DFT results

reaction HCOOH* → HCO* + OH* on Rh(111) precovered with 1.9 (EtCp) per nm², supercell area of 1.57 nm²; harmonic transition-state theory on optB88-vdW//rev-vdW-DF2 (remark: the same calculation in rev-vdW-DF2 missed its lab check on clean surfaces' barriers); log10 of the forward rate constant in s⁻¹ at 200 °C: 8.6; log10 of the forward rate constant in s⁻¹ at 300 °C: 9.3; log10 of the forward rate constant in s⁻¹ at 400 °C: 9.7; log10 of the site-normalized backward rate constant in s⁻¹ at unit coverages, 300 °C: 7.7
ZnO (P63mc) with Mn on 1.39% of the Zn sites (5.9×10²⁰ cm⁻³), periodic array of neutral dopants, at the undoped r2SCAN lattice, no spin-orbit coupling; TASK on r²SCAN geometries (remark: not checked against measurements); total spin moment per impurity: 5 μB; local magnetization on Mn: 4.55 μB; spin moment on the atoms adjacent to Mn: 0.10 μB
cubic carbon in Fd-3m, no. 227, tungsten substitutional, q = +2, with off-site relaxation of the tungsten atom; HSE06 (partly with r²SCAN force constants) + T-matrix (remark: not checked against measurements; from a small supercell, whose images affect the defect strongly); first (lowest) phonon-scattering resonance frequency, from phase shifts, whether sharp or broad: 5.6 THz
Mo(110)/amorphous Al$_{2}$O$_{3}$/Mo(110) with an excess of 6.2 O atoms nm⁻², Mo atom (bonded to 1 O at 2.10 Å, 1 C at 2.28 Å and 8 Mo at 2.61 to 3.26 Å; bonded to the added C; in the electrode's outer plane) at C on O's site (0.9 Å outside the electrode's outer plane) in a stack; LAK ΔSCF on r²SCAN geometries (remark: atoms' shifts narrowly missed their lab check; one small model of the interface; the stack has a lower, rebuilt form; includes a wider rearrangement of the stack; atoms move off their sites); Mo 3d5/2 core-electron binding energy (CEBE) from the Fermi level, with one-line calibration to experiment: 228.13 eV; ΔBE of Mo 3d (reference: mean line inside the electrode, defect absent): 0.01 eV
monoclinic hafnium(IV) oxide, magnesium replacing hafnium adjacent to niobium replacing hafnium, charge 0, spin 1/2, about C1 symmetry, nucleus: Nb with 7 O at 1.84 to 2.31 Å, part of the defect, 4.24 Å from the atom with the most spin; r²SCAN on HSE06 geometries (remark: this charge is never the stable one); spin-up minus spin-down electron count in the atom's Voronoi cell: -0.001 electrons
Bi_2 on clean GaN(10-10), most stable 3D or vertical isomer; r²SCAN+rVV10; closest Bi···Bi contact within the cluster: 2.67 Å; shortest adsorbate–Ga(surface) distance: 3.25 Å; Bader net charge on the supported cluster (positive = electron-deficient): 0.09 e; cluster net spin magnetic moment from Hirshfeld analysis: 0.2 μB; adhesion energy from a single-point free-cluster reference at the supported geometry (positive if bound): 0.62 eV
bare Ag(111), ordered monolayer of the carboxylic acid C12H24O2 (R-COOH → RCOO* + ½ H2, R = undecyl), 5.56 molecules per nm², 2 per cell; optB88-vdW on rev-vdW-DF2 geometries (remark: this kind of calculation missed its lab check; such changes were mostly too negative; noisy by about 0.05 eV); ΔWF upon coating: -0.22 eV
4H-carborundum in P6$_{3}$mc, no. 186, nickel interstitial, polytype 4H, +1 charge state, 1 unpaired electron, without free-carrier scattering, averaged over all directions; HSE06 (partly with r²SCAN force constants) + T-matrix and Boltzmann transport (remark: the same calculation in r2SCAN missed its lab check on dopants that give free carriers; the defect's scattering is probably a little low; leaves out scattering by the defect's spin or reorientation; rough, as its electronic state depends on the k-points); κ$_{L}$ at 300 K with 1 × 10¹⁷ defects/cm³: 468 W/m·K; lattice thermal conductivity at 300 K for a defect concentration of 1 × 10¹⁸ cm⁻³: 443 W/m·K; lattice thermal conductivity κ$_{l}$ (300 K, 1e19 defects/cm³): 338 W/m·K; κ$_{L}$ at 300 K with 1 × 10²⁰ defects/cm³: 174 W/m·K
SiH$_{4}$ on CoSi$_{2}$(111), Si-terminated, precovered with acac (3.4 nm⁻²), 1.49 nm² cell, acac: acetylacetonate; rev-vdW-DF2 (remark: the surface itself rearranges; the layer rearranges into a lower form than its reference; the layer has a lower arrangement that the search missed); total net Bader charge summed over the adsorbate atoms: 0.00 e; work function shift upon adsorption: 0.06 eV; largest harmonic frequency of the adsorbed species: 2192 cm^-1
Al(CH3)3 adsorbed on Mo(321) precovered with 3.0 (CH3)3CN per nm², 1.67 nm² cell; optB88-vdW//rev-vdW-DF2 (remark: the same calculation in rev-vdW-DF2 missed its lab check on clean surfaces; it may split as it lands; an adsorbed state may be short-lived; the layer has a lower arrangement that the search missed; the search may have missed a lower arrangement of the layer; the clean surface's cell may differ in width); ΔΔE_ads vs. clean surface (positive = weaker binding): 1.16 eV
alpha-aluminium trifluoride, gold interstitial, chemical potentials referenced to the elemental phases; r²SCAN with HSE06 band edges (remark: a lower state may be missing; not checked against measurements); E$_{form}$ (E$_{F}$ at midgap): 4.88 eV; ground-state defect charge for E$_{F}$ − E$_{V}$ = E$_{g}$/2: 1 e
hexagonal tantalum diboride in P6/mmm, no. 191, silver replacing boron; PBEsol on r²SCAN geometries (remark: not checked against measurements); defect formation energy of dissolved Ag, chemical potentials fixed by bulk Ag and bulk B: 4.67 eV
pristine Cr$_{2}$O$_{3}$(01-12) surface, reaction Cr* + CH3COOH(g) → Cr(CH3COO)* + H* (on O) at a top Cr atom (originally bonded to 5 O), 1.32 nm² supercell; r²SCAN+rVV10 (remark: not checked against measurements); reaction energy of the ligand uptake step: -2.75 eV
hydroxylated wurtzite ZnO(0001), with 5.6 bridging OH per nm², reaction OH* + tBuOH → OtBu* + H2O (surface group's replacement), 1.08 nm² cell; rev-vdW-DF2//r²SCAN+rVV10 (remark: not checked against measurements; the polar slab has an unscreened field); ΔE$_{ads}$ before reaction (negative if bound): -1.11 eV; E$_{rxn}$ at the most stable site found (separated products vs. separated reactants): -0.10 eV
the aqueous equilibrium [Pt(H2O)4]²⁺ + C10H12N2O8⁴⁻ ⇌ [Pt(C10H12N2O8)]²⁻ + 4 H2O, ligand, in any protonation state: ethylenediaminetetraacetate; ωB97M-V/SMD//B3LYP-D4 with 12 explicit outer waters (remark: this method missed its lab check; the method's mean absolute error on like measurements is 2.5 log units); log10 K$_{assoc}$ at T = 25 °C: 35.4; standard-state reaction Gibbs free energy (25 °C): -201.9 kJ mol⁻¹
cleavage of the Al–P bond by H$_{3}$PO$_{4}$ in water for the Al(OH)$_{2}$(H$_{2}$O)-PH$_{2}$ cluster model of AlP, with 3 extra explicit water molecules and 1 M etchant, route where the new group first attaches to the metal; r²SCAN-D4/SMD//B3LYP-D4 (remark: this method missed its lab check; in ωB97M-V/SMD it lies below a neighboring minimum, so is no barrier from that side; includes the metal's uptake of water; the metal may hold too few waters); Gibbs energy of activation for TS1 measured from the separated reactants (Al-O formation and H transfer, 25 °C): -12.2 kJ mol⁻¹; G$_{rel}$ of the 2nd TS (3 H transfers, T = 25 °C, zero at isolated reactants): -15.2 kJ mol⁻¹; ΔG(isolated reactants → Al–P cleavage TS4) at 25 °C: -101.3 kJ mol⁻¹